Computed values

Calculations on a S atom occupying an As lattice site (site 1 of 2) in Al3P2As (P1) (sublattice concentration 1/4) with PBE+D3(BJ) (remark: doubtful: it includes the strain energy of another functional's geometry) yield a substitution energy E_sub of -0.27 eV.
With PBE, we obtain for a Bi atom occupying a Ge lattice site (site 5 of 6) in Ge6SiC (P3m1) (sublattice concentration 1/24) a substitution energy E_sub of 1.41 eV.
Calculations on a La atom occupying a Ba lattice site in barium calcium tungsten oxide Ba2CaWO6 (I4/m) (sublattice concentration 1/6) with PW91 (remark: doubtful: it includes the strain energy of another functional's geometry) yield a substitution energy E_sub of 0.28 eV.
With PBE, we obtain for a Mo atom occupying a Ta lattice site in TiTaAl6 intermetallic (Cmmm) (sublattice concentration 1/4) a substitution energy E_sub of -0.02 eV.
With LDA, we obtain for an I atom occupying a Te lattice site in Cd2SeTe (R3m) (-1.2% biaxial strain in the (0001) plane (cubic {111}), 1 in 7 substituted) (remark: doubtful: it includes the strain energy of another functional's geometry) a substitution energy E_sub of 0.06 eV.
With PET-OMat-S (machine-learned potential), we obtain for an As atom occupying a Se lattice site in TaNbSe2Te2 (P-6m2) (sublattice concentration 1/8) (remark: doubtful: it includes the strain energy of another functional's geometry) a substitution energy E_sub of 1.40 eV.
Calculations on an Al atom occupying a Pb lattice site (site 1 of 3) in Pb5SSe4 (C2/m) (sublattice concentration 1/15) with r²SCAN yield a substitution energy E_sub of 0.73 eV.
With MS2, we obtain for an Al atom occupying a Zn lattice site (site 2 of 2) in magnesium zinc oxide MgZn2O3 (R3) (sublattice concentration 1/8) (remark: doubtful: it includes the strain energy of another functional's geometry) a substitution energy E_sub of -2.68 eV.
With PBE, we obtain for a N atom occupying an O lattice site in barium strontium niobium oxide BaSrNb2O6 (I4/mmm) (sublattice concentration 1/18) a substitution energy E_sub of 2.37 eV.
Calculations on a Se atom occupying a Sb lattice site (4-fold site) in beta-SbO2 (sublattice concentration 1/12) with PBEsol yield a substitution energy E_sub of 3.67 eV.
Calculations on Bi substituting for Zn in Li3Zn (Fm-3m) (1 in 8) with optB88-vdW yield a substitution energy E_sub of -1.53 eV.
Calculations on Hg substituting for Al (site 1 of 2) in rhombohedral Al4C3 (R-3m) (1 in 16) with r2SCAN+D3(BJ) (remark: doubtful: it includes the strain energy of another functional's geometry) yield a substitution energy E_sub of 5.80 eV.
Calculations on a Pt atom occupying a Ni lattice site in pyrite-type NiS2 (Pa-3) (sublattice concentration 1/8) with PET-OMat-S (machine-learned potential) yield a substitution energy E_sub of 0.38 eV.
With PET-OMat-S+D3(BJ) (machine-learned potential), we obtain for a Ba atom occupying a K lattice site in KLiTaNbO6 (R3) (sublattice concentration 1/4) a substitution energy E_sub of -1.88 eV.
Calculations on an In atom occupying an Al lattice site in GaAlPAs (R3m) (sublattice concentration 1/7) with LDA (remark: doubtful: it includes the strain energy of another functional's geometry) yield a substitution energy E_sub of 0.77 eV.
Calculations on Mn substituting for Cu in Cu2TlTe2 (I4/mmm) (1 in 10) with r²SCAN yield a substitution energy E_sub of -0.81 eV.
Calculations on a Zn atom occupying a Ga lattice site (site 2 of 2) in In2Ga2SSe3 (P3m1) (sublattice concentration 1/8) with PBE+D3 (remark: doubtful: it includes the strain energy of another functional's geometry) yield a substitution energy E_sub of 0.53 eV.
With PBE, we obtain for a Ge atom occupying an Al lattice site (next to 8 Al, 1 Nb and 3 Ti) in TiNbAl6 intermetallic (C2/m) (sublattice concentration 1/18) (remark: doubtful: it includes the strain energy of another functional's geometry) a substitution energy E_sub of 0.20 eV.
With PET-OMat-S (machine-learned potential), we obtain for a S atom occupying a Se lattice site in cadmium zinc selenide Cd3ZnSe4 (P-43m) (sublattice concentration 1/16) a substitution energy E_sub of -0.05 eV.
With LDA, we obtain for a Cl atom occupying a Se lattice site (next to 3 Bi and 3 Sb) in SnBiSbSe4 (R3m) (sublattice concentration 1/16) a substitution energy E_sub of -0.34 eV.
Calculations on a Mo atom occupying a Ta lattice site in Au3TaS2Te2 (Cmm2) (-0.8% biaxial strain in the (010) plane (indexed on the ordered cell), 1 in 4) with PBE (remark: doubtful: it includes the strain energy of another functional's geometry) yield a substitution energy E_sub of 2.08 eV.
Calculations on a P atom occupying an O lattice site in lithium niobium oxide LiNbO2 (P63/mmc) (sublattice concentration 1/16) with r2SCAN+D3(BJ)-ATM yield a substitution energy E_sub of 6.45 eV.
Calculations on a Sb atom occupying a Te lattice site (site 2 of 4) in GeBi4Te7 (P-3m1) (sublattice concentration 1/21) with r2SCAN+rVV10 (remark: doubtful: it includes the strain energy of another functional's geometry) yield a substitution energy E_sub of 1.28 eV.
Calculations on a B atom occupying a Ga lattice site in wurtzite GaN (sublattice concentration 1/18) with r²SCAN (remark: doubtful: it includes the strain energy of another functional's geometry) yield a substitution energy E_sub of 0.51 eV.
With LDA, we obtain for an Y atom occupying a Mg lattice site in magnesium zinc oxide MgZn3O4 (P3m1) (sublattice concentration 1/4) a substitution energy E_sub of -0.37 eV.
With PET-OMAD-S (machine-learned potential), we obtain for a S atom occupying a P lattice site in Al2NP (R3m) (sublattice concentration 1/7) a substitution energy E_sub of -1.25 eV.
With PET-OMat-S (machine-learned potential), we obtain for a Bi atom occupying a Si lattice site in Hf2CSi (Pmn21) (sublattice concentration 1/8) a substitution energy E_sub of 0.98 eV.
Calculations on Co substituting for Ni in PdNi (R-3m) (1 in 16) with SCAN (remark: doubtful: it includes the strain energy of another functional's geometry) yield a substitution energy E_sub of 0.18 eV.
With LDA, we obtain for F substituting for O (next to 2 Mg) in MgSn4GeO6 (Pmm2) (1 in 12) (remark: doubtful: it includes the strain energy of another functional's geometry) a substitution energy E_sub of -0.27 eV.
With PBEsol, we obtain for a Pb atom occupying a Li lattice site in LiHS (Ama2) (sublattice concentration 1/16) a substitution energy E_sub of 3.46 eV.
With r²SCAN, we obtain for Ga substituting for Si (next to 1 Ge and 3 Sn) in Sn2GeSi (P3m1) (1 in 8) (remark: doubtful) a substitution energy E_sub of -0.37 eV.
Calculations on an In atom occupying a Si lattice site in KAlSiO4 (P31c) (sublattice concentration 1/6) with MACE-MPA-0 (machine-learned potential) yield a substitution energy E_sub of 6.74 eV.